Computed values

Task: estimate the LDA result for Mg-Sn co-doped wurtzite AlN with 8.33% Mg and 8.33% Sn on the cation sites (zero external stress, random alloy modelled by one Al40Mg4Sn4N48 SQS, no domain walls) (remark: not checked against measurements).
Answer: C11 358 GPa, C12 136 GPa, C13 110 GPa, C33 327 GPa and C44 103 GPa

Q: What does LDA give for Mg-Hf co-doped wurtzite AlN with 8.33% Mg and 8.33% Hf on the cation sites ((0001) monodomain film, in-plane biaxial strain +3%, a single quasi-random Al40Mg4Hf4N48 configuration) (remark: not checked against measurements)?
A: The C11 is 309 GPa, the C12 is 114 GPa, the C13 is 121 GPa, the C33 is 193 GPa and the C44 is 120 GPa.

Task: estimate the LDA result for Al-doped polar orthorhombic HfO2 (Pca2₁) with Al on 12.5% of cation sites and charge-compensating vacancies on 3.12% of O sites (stress-free, one Hf28Al4O62 SQS, monodomain, 1 = long axis, 3 = polarization direction with fluorite as the nonpolar reference) (remark: not checked against measurements; a more distorted form of the stress-free polar phase is lower).
Answer: C11 305 GPa, C22 372 GPa, C33 363 GPa, C23 124 GPa, C13 90 GPa and C12 122 GPa

Q: What does PBEsol give for scandium-doped wurtzite GaN (50% of cation sites) with dopants filling consecutive basal planes in turn (Ga24Sc24N48 supercell, zero stress, monodomain) (remark: not checked against measurements)?
A: The C11 is 260 GPa, the C12 is 115 GPa, the C13 is 117 GPa, the C33 is 230 GPa and the C44 is 55 GPa.

Q: What does HSE06 give for Zn-Zr co-doped wurtzite Al0.75Sc0.25N with 8.33% Zn and 8.33% Zr on the cation sites (zero external stress, random alloy modelled by one Al28Sc12Zr4Zn4N48 SQS, no domain walls) (remark: not checked against measurements)?
A: The C11 is 298 GPa, the C12 is 145 GPa, the C13 is 132 GPa, the C33 is 203 GPa and the C44 is 96 GPa.

Q: What does LDA give for columnar-ordered La-substituted wurtzite AlN (La on 16.7% of cation sites, filled columns parallel to the c axis) (Al40La8N48 supercell, zero stress, monodomain) (remark: not checked against measurements)?
A: The C11 is 284 GPa, the C12 is 136 GPa, the C13 is 100 GPa, the C33 is 359 GPa and the C44 is 78 GPa.

Q: What does PBEsol give for wurtzite ZnO doped with 4.17% Cd on the cation sites (zero external stress, random alloy modelled by one Zn46Cd2O48 SQS, no domain walls) (remark: not checked against measurements)?
A: The C11 is 198 GPa, the C12 is 123 GPa, the C13 is 109 GPa, the C33 is 211 GPa and the C44 is 35 GPa.

Task: estimate the r²SCAN result for Ga-doped polar orthorhombic ZrO2 (Pca2₁) with Ga on 6.25% of cation sites and charge-compensating vacancies on 1.56% of O sites (single-domain (001) epitaxial film at -3% in-plane biaxial strain, single Zr30Ga2O63 SQS, 1 ∥ long axis, 3 ∥ polarization defined relative to the fluorite phase) (remark: not checked against measurements).
Answer: C11 409 GPa, C22 398 GPa, C33 428 GPa, C23 162 GPa, C13 124 GPa and C12 203 GPa

Q: What does LDA give for Be-doped polar orthorhombic HfO2 (Pca2₁) with Be on 3.12% of cation sites and charge-compensating vacancies on 1.56% of O sites (single-domain (001) epitaxial film at -2% in-plane biaxial strain, single Hf31BeO63 SQS, 1 ∥ long axis, 3 ∥ polarization defined relative to the fluorite phase) (remark: not checked against measurements)?
A: The C11 is 451 GPa, the C22 is 397 GPa, the C33 is 410 GPa, the C23 is 145 GPa, the C13 is 156 GPa and the C12 is 209 GPa.

Task: estimate the HSE06 result for wurtzite AlN with Ca on 8.33% of the cation sites and Zr on 8.33% of the cation sites (stress-free, one quasi-random Al40Ca4Zr4N48 cell, single domain) (remark: not checked against measurements).
Answer: C11 328 GPa, C12 138 GPa, C13 118 GPa, C33 285 GPa and C44 101 GPa

Q: What does LDA give for Na-Al co-doped wurtzite ZnO with 4.17% Na and 4.17% Al on the cation sites (zero external stress, random alloy modelled by one Zn44Na2Al2O48 SQS, no domain walls) (remark: not checked against measurements)?
A: The C11 is 214 GPa, the C12 is 133 GPa, the C13 is 118 GPa, the C33 is 227 GPa and the C44 is 38 GPa.

Q: What does r²SCAN give for Ca-doped polar orthorhombic HfO2 (Pca2₁) with Ca on 3.12% of cation sites and charge-compensating vacancies on 1.56% of O sites (single-domain (001) epitaxial film at -3% in-plane biaxial strain, single Hf31CaO63 SQS, 1 ∥ long axis, 3 ∥ polarization defined relative to the fluorite phase) (remark: not checked against measurements)?
A: The C11 is 472 GPa, the C22 is 406 GPa, the C33 is 444 GPa, the C23 is 163 GPa, the C13 is 151 GPa and the C12 is 217 GPa.

Q: What does LDA give for Sr-doped polar orthorhombic HfO2 (Pca2₁) with Sr on 3.12% of cation sites and charge-compensating vacancies on 1.56% of O sites (single-domain (111) epitaxial film at +1% in-plane biaxial strain, single Hf31SrO63 SQS, 1 ∥ long axis, 3 ∥ polarization defined relative to the fluorite phase) (remark: not checked against measurements)?
A: The C11 is 383 GPa, the C22 is 386 GPa, the C33 is 382 GPa, the C23 is 127 GPa, the C13 is 121 GPa and the C12 is 150 GPa.

Q: What does PBEsol give for wurtzite GaN doped with 16.7% Lu on the cation sites ((0001) monodomain film, in-plane biaxial strain -3%, a single quasi-random Ga40Lu8N48 configuration) (remark: not checked against measurements)?
A: The C11 is 319 GPa, the C12 is 159 GPa, the C13 is 122 GPa, the C33 is 341 GPa and the C44 is 64 GPa.

Q: What does r2SCAN+rVV10 give for Mg-Ti co-doped wurtzite AlN with 12.5% Mg and 12.5% Ti on the cation sites (zero external stress, random alloy modelled by one Al36Mg6Ti6N48 SQS, no domain walls) (remark: not checked against measurements)?
A: The C11 is 349 GPa, the C12 is 142 GPa, the C13 is 119 GPa, the C33 is 274 GPa and the C44 is 108 GPa.

Task: estimate the r²SCAN result for polar orthorhombic (Pca21) ZrO2 with La on 12.5% of the cation sites and compensating vacancies on 3.12% of the O sites ((001) film at +2% biaxial strain, one quasi-random Zr28La4O62 cell, single domain, axis 1 the long one and 3 along the polarization as counted from fluorite) (remark: not checked against measurements; the polar phase is strongly distorted).
Answer: C11 178 GPa, C22 313 GPa, C33 313 GPa, C23 107 GPa, C13 55 GPa and C12 46 GPa

Q: What does LDA give for wurtzite AlN doped with 8.33% Sc on the cation sites ((0001) monodomain film, in-plane biaxial strain -2%, a single quasi-random Al44Sc4N48 configuration) (remark: not checked against measurements)?
A: The C11 is 398 GPa, the C12 is 173 GPa, the C13 is 128 GPa, the C33 is 375 GPa and the C44 is 99 GPa.

Task: estimate the r2SCAN+rVV10 result for ferroelectric Pca21-phase Hf0.5Zr0.5O2 with uncompensated V_O (3.12% of O sites) (single-domain (001) epitaxial film at 0% in-plane biaxial strain, single Hf16Zr16O62 SQS, 1 ∥ long axis, 3 ∥ polarization defined relative to the fluorite phase) (remark: not checked against measurements).
Answer: C11 388 GPa, C22 386 GPa, C33 353 GPa, C23 122 GPa, C13 114 GPa and C12 155 GPa

Q: What does LDA give for wurtzite AlN with Mg on 25% of the cation sites and Ta on 12.5% of the cation sites ((0001) film at 0% biaxial strain, one quasi-random Al30Mg12Ta6N48 cell, single domain) (remark: not checked against measurements)?
A: The C11 is 301 GPa, the C12 is 135 GPa, the C13 is 118 GPa, the C33 is 216 GPa and the C44 is 90 GPa.

Task: estimate the r²SCAN result for wurtzite AlN with Be on 6.25% of the cation sites and compensating vacancies on 2.08% of the N sites (zero external stress, random alloy modelled by one Al45Be3N47 SQS, no domain walls) (remark: not checked against measurements).
Answer: C11 379 GPa, C12 131 GPa, C13 103 GPa, C33 356 GPa and C44 116 GPa

Q: What does r2SCAN+rVV10 give for polar orthorhombic (Pca21) Hf0.5Zr0.5O2 with La on 3.12% of the cation sites, Y on 3.12% of the cation sites and compensating vacancies on 1.56% of the O sites (stress-free, one quasi-random Hf15Zr15LaYO63 cell, single domain, axis 1 the long one and 3 along the polarization as counted from fluorite) (remark: not checked against measurements)?
A: The C11 is 373 GPa, the C22 is 370 GPa, the C33 is 369 GPa, the C23 is 120 GPa, the C13 is 113 GPa and the C12 is 144 GPa.

Task: estimate the LDA result for wurtzite ZnO with Na on 8.33% of the cation sites and In on 8.33% of the cation sites (stress-free, one quasi-random Zn40Na4In4O48 cell, single domain) (remark: not checked against measurements; the gap is narrow, which makes responses unsure).
Answer: C11 196 GPa, C12 124 GPa, C13 110 GPa, C33 189 GPa and C44 34 GPa

Q: What does HSE06 give for Bi-doped polar orthorhombic ZrO2 (Pca2₁) with Bi on 6.25% of cation sites and charge-compensating vacancies on 1.56% of O sites (stress-free, one Zr30Bi2O63 SQS, monodomain, 1 = long axis, 3 = polarization direction with fluorite as the nonpolar reference) (remark: not checked against measurements)?
A: The C11 is 313 GPa, the C22 is 366 GPa, the C33 is 369 GPa, the C23 is 123 GPa, the C13 is 92 GPa and the C12 is 120 GPa.

Task: estimate the r²SCAN result for wurtzite Ga0.75Sc0.25N doped with 50% Al on the cation sites (zero external stress, random alloy modelled by one Al24Sc12Ga12N48 SQS, no domain walls) (remark: not checked against measurements).
Answer: C11 320 GPa, C12 144 GPa, C13 123 GPa, C33 260 GPa and C44 96 GPa

Task: estimate the HSE06 result for wurtzite AlN with Zn on 12.5% of the cation sites and Ge on 12.5% of the cation sites (stress-free, one quasi-random Al36Zn6Ge6N48 cell, single domain) (remark: not checked against measurements).
Answer: C11 378 GPa, C12 135 GPa, C13 104 GPa, C33 373 GPa and C44 109 GPa

Task: estimate the r²SCAN result for wurtzite AlN doped with 33.3% Gd on the cation sites ((0001) monodomain film, in-plane biaxial strain -1%, a single quasi-random Al32Gd16N48 configuration) (remark: not checked against measurements).
Answer: C11 249 GPa, C12 129 GPa, C13 121 GPa, C33 250 GPa and C44 62 GPa

Q: What does PBEsol give for Sr-doped polar orthorhombic ZrO2 (Pca2₁) with Sr on 6.25% of cation sites and charge-compensating vacancies on 3.12% of O sites (single-domain (111) epitaxial film at -2% in-plane biaxial strain, single Zr30Sr2O62 SQS, 1 ∥ long axis, 3 ∥ polarization defined relative to the fluorite phase) (remark: not checked against measurements)?
A: The C11 is 348 GPa, the C22 is 349 GPa, the C33 is 351 GPa, the C23 is 126 GPa, the C13 is 129 GPa and the C12 is 154 GPa.

Task: estimate the r²SCAN result for HfO2:Ce in the polar orthorhombic phase at 12.5% cation substitution, the dopants filling adjacent (100) cation planes in turn (stress-free Hf28Ce4O64 cell, monodomain, 1 = long axis, 3 = polarization direction with fluorite as the nonpolar reference) (remark: not checked against measurements).
Answer: C11 354 GPa, C22 389 GPa, C33 375 GPa, C23 129 GPa, C13 108 GPa and C12 145 GPa

Task: estimate the r2SCAN+rVV10 result for Pb-doped polar orthorhombic Hf0.5Zr0.5O2 (Pca2₁) with Pb on 9.38% of cation sites and charge-compensating vacancies on 4.69% of O sites (stress-free, one Zr15Hf14Pb3O61 SQS, monodomain, 1 = long axis, 3 = polarization direction with fluorite as the nonpolar reference) (remark: not checked against measurements).
Answer: C11 314 GPa, C22 297 GPa, C33 318 GPa, C23 95 GPa, C13 90 GPa and C12 108 GPa

Q: What does r2SCAN+rVV10 give for wurtzite AlN doped with 16.7% Lu on the cation sites ((0001) monodomain film, in-plane biaxial strain -3%, a single quasi-random Al40Lu8N48 configuration) (remark: not checked against measurements)?
A: The C11 is 372 GPa, the C12 is 173 GPa, the C13 is 130 GPa, the C33 is 364 GPa and the C44 is 84 GPa.

Q: What does r2SCAN+rVV10 give for Zn-W co-doped wurtzite GaN with 12.5% Zn and 4.17% W on the cation sites (zero external stress, random alloy modelled by one Ga40Zn6W2N48 SQS, no domain walls) (remark: not checked against measurements)?
A: The C11 is 330 GPa, the C12 is 133 GPa, the C13 is 99 GPa, the C33 is 348 GPa and the C44 is 85 GPa.

Task: estimate the HSE06 result for wurtzite Al0.83Sc0.17N doped with 4.17% Gd on the cation sites (zero external stress, random alloy modelled by one Al38Sc8Gd2N48 SQS, no domain walls) (remark: not checked against measurements).
Answer: C11 331 GPa, C12 142 GPa, C13 125 GPa, C33 274 GPa and C44 102 GPa